Computed values

We ran hybrid DFT (HSE06) on tetragonal CaMgS2 in P4/mmm, #123 ((001) plane strained biaxially by +3.6%) and found that its strain normal to the (001) plane is -1.506 %.